Calculations on CsRbK4Br6 [#12] with hybrid DFT (HSE06) (remark: doubtful: it includes the strain energy of another functional's geometry) yield a ΔH_mix relative to CsK2Br3 (P-3m1) and RbK2Br3 (P-3m1) of 1.446 meV atom⁻¹.